DFT results

1. Ni2PtUO8 in Cmmm: r²SCAN+U Ni 3d electron count per atom (filled states) 8.1, occupied Ni 3d band centre relative to E_F -3.13 eV, Pt 5d electron count per atom (filled states) 7.3, occupied Pt 5d band centre relative to E_F -4.83 eV, U 6d electron count per atom (filled states) 1.6, occupied U 6d band centre relative to E_F -4.49 eV
2. VRu3Si in Cmcm: DFT-r2SCAN V 3d electron count per atom (filled states) 3.7, occupied V 3d band centre relative to E_F -3.13 eV, Ru 4d electron count per atom (filled states) 7.4, occupied Ru 4d band centre relative to E_F -3.11 eV, Si 3p electron count per atom (filled states) 2.8, occupied Si 3p band centre relative to E_F -4.92 eV
3. RbKNaBP2 in C2/m: r²SCAN+rVV10 Rb 4p electron count per atom (filled states) 6.0, band center ε_4p − E_VBM of occupied Rb states -11.64 eV, K 3p electron count per atom (filled states) 6.0, band center ε_3p − E_VBM of occupied K states -14.05 eV, B 2p electron count per atom (filled states) 2.5, P 3p electron count per atom (filled states) 4.2
4. La8Au2In in C2/m: DFT-r2SCAN In 5s electron count per atom (filled states) 1.2, occupied In 5s band centre relative to E_F -5.22 eV, In 5p electron count per atom (filled states) 2.2, occupied In 5p band centre relative to E_F -1.29 eV
5. Sr2Sc2Si2O in I4/mmm: DFT-r2SCAN Sc 3d electron count per atom (filled states) 1.7, occupied Sc 3d band centre relative to E_F -2.95 eV, Si 3p electron count per atom (filled states) 3.9, occupied Si 3p band centre relative to E_F -1.79 eV, O 2p electron count per atom (filled states) 5.0, occupied O 2p band centre relative to E_F -5.84 eV
6. C14H10CdN12S2 in C2/c: r²SCAN+rVV10 H 1s electron count per atom (filled states) 0.7, band center ε_1s − E_VBM of occupied H states -6.42 eV, S 3p electron count per atom (filled states) 4.4, band center ε_3p − E_VBM of occupied S states -1.83 eV
7. Rh3Pb2S2 in R-3m: DFT-r2SCAN Rh 4d electron count per atom (filled states) 8.2, occupied Rh 4d band centre relative to E_F -2.77 eV, Pb 6s electron count per atom (filled states) 1.7, occupied Pb 6s band centre relative to E_F -8.82 eV, Pb 6p electron count per atom (filled states) 2.1, occupied Pb 6p band centre relative to E_F -3.70 eV
8. EuPtSb in Pnma: DFT-r2SCAN Eu 5d electron count per atom (filled states) 1.8, Eu 4f electron count per atom (filled states) 6.8, occupied Eu 4f band centre relative to E_F -0.34 eV, Pt 5d electron count per atom (filled states) 9.1, occupied Pt 5d band centre relative to E_F -3.25 eV, Sb 5s electron count per atom (filled states) 1.5
9. C10H15N3O2 in P2/c: r²SCAN+rVV10 N 2p electron count per atom (filled states) 3.0, band center ε_2p − E_VBM of occupied N states -6.48 eV
10. Zr4TiZn3 in P4/mmm: DFT-r2SCAN Zr 4d electron count per atom (filled states) 3.4, occupied Zr 4d band centre relative to E_F -1.48 eV, Ti 3d electron count per atom (filled states) 2.9, occupied Ti 3d band centre relative to E_F -0.94 eV, Zn 3d electron count per atom (filled states) 9.9, occupied Zn 3d band centre relative to E_F -7.17 eV
11. YMn2PaO8 in C2: r²SCAN+U Pa 5f electron count per atom (filled states) 1.5, band center ε_5f − E_VBM of occupied Pa states -1.93 eV, O 2p electron count per atom (filled states) 4.8, band center ε_2p − E_VBM of occupied O states -2.52 eV
12. NiCu in C2/m: DFT-r2SCAN Ni 3d electron count per atom (filled states) 8.9, occupied Ni 3d band centre relative to E_F -1.70 eV, Cu 3d electron count per atom (filled states) 9.8, occupied Cu 3d band centre relative to E_F -2.93 eV
13. CaYCuAu in Amm2: DFT-r2SCAN Y 4d electron count per atom (filled states) 2.2, occupied Y 4d band centre relative to E_F -2.00 eV, Cu 3d electron count per atom (filled states) 9.8, occupied Cu 3d band centre relative to E_F -3.05 eV, Au 5d electron count per atom (filled states) 9.7, occupied Au 5d band centre relative to E_F -5.24 eV
14. Ca3Ga9Al2 in Immm: DFT-r2SCAN Ga 4s electron count per atom (filled states) 1.1, occupied Ga 4s band centre relative to E_F -6.49 eV, Ga 4p electron count per atom (filled states) 2.3, occupied Ga 4p band centre relative to E_F -3.48 eV, Al 3p electron count per atom (filled states) 2.1, occupied Al 3p band centre relative to E_F -3.98 eV
15. Hf3ZrCo in Cmmm: DFT-r2SCAN Hf 5d electron count per atom (filled states) 3.1, occupied Hf 5d band centre relative to E_F -1.94 eV, Zr 4d electron count per atom (filled states) 3.1, occupied Zr 4d band centre relative to E_F -1.43 eV, Co 3d electron count per atom (filled states) 7.9, occupied Co 3d band centre relative to E_F -2.17 eV
16. C20H17ClN2O4 in P1: r²SCAN+rVV10 N 2p electron count per atom (filled states) 3.3, band center ε_2p − E_VBM of occupied N states -6.06 eV, Cl 3p electron count per atom (filled states) 1.4, band center ε_3p − E_VBM of occupied Cl states -7.61 eV
17. Ti2O(PO4)2·2H2O in P-1: DFT-r2SCAN Ti 3d electron count per atom (filled states) 1.9, band center ε_3d − E_VBM of occupied Ti states -3.56 eV, H 1s electron count per atom (filled states) 0.3, band center ε_1s − E_VBM of occupied H states -7.07 eV, P 3p electron count per atom (filled states) 1.0, band center ε_3p − E_VBM of occupied P states -5.19 eV
18. La2GeSi2 in C2/m: DFT-r2SCAN La 5d electron count per atom (filled states) 2.2, occupied La 5d band centre relative to E_F -2.17 eV, La 4f electron count per atom (filled states) 0.2, occupied La 4f band centre relative to E_F -1.56 eV, Ge 4s electron count per atom (filled states) 1.3, occupied Ge 4s band centre relative to E_F -8.87 eV
19. C5H8O4 in C2/c: r²SCAN+rVV10 C 2p electron count per atom (filled states) 2.5, band center ε_2p − E_VBM of occupied C states -4.17 eV, H 1s electron count per atom (filled states) 0.6, band center ε_1s − E_VBM of occupied H states -4.51 eV, O 2p electron count per atom (filled states) 4.7, band center ε_2p − E_VBM of occupied O states -3.31 eV
20. Rh5Al2As in Pbam: DFT-r2SCAN Rh 4d electron count per atom (filled states) 8.4, occupied Rh 4d band centre relative to E_F -2.86 eV, Al 3p electron count per atom (filled states) 2.0, occupied Al 3p band centre relative to E_F -4.17 eV, As 4s electron count per atom (filled states) 1.5, occupied As 4s band centre relative to E_F -12.90 eV
21. Rb2NaTiF6 in Immm: r²SCAN+U Rb 4p electron count per atom (filled states) 6.0, band center ε_4p − E_VBM of occupied Rb states -11.18 eV, Ti 3d electron count per atom (filled states) 2.0, band center ε_3d − E_VBM of occupied Ti states -3.75 eV, F 2p electron count per atom (filled states) 5.7, band center ε_2p − E_VBM of occupied F states -5.59 eV
22. Ni14SnSb in P4/mmm: DFT-r2SCAN Sb 5s electron count per atom (filled states) 1.6, occupied Sb 5s band centre relative to E_F -11.03 eV, Sb 5p electron count per atom (filled states) 3.6, occupied Sb 5p band centre relative to E_F -5.40 eV
23. MgTaMn4 in F-43m: DFT-r2SCAN Ta 5d electron count per atom (filled states) 4.3, occupied Ta 5d band centre relative to E_F -2.07 eV, Mn 3d electron count per atom (filled states) 5.9, occupied Mn 3d band centre relative to E_F -2.34 eV
24. Cs3MnZr7Cl20 in R-3c: r²SCAN+rVV10 Cs 5p electron count per atom (filled states) 6.0, band center ε_5p − E_VBM of occupied Cs states -8.66 eV, Mn 3d electron count per atom (filled states) 5.9, band center ε_3d − E_VBM of occupied Mn states -1.27 eV, Zr 4d electron count per atom (filled states) 2.7, Cl 3p electron count per atom (filled states) 5.4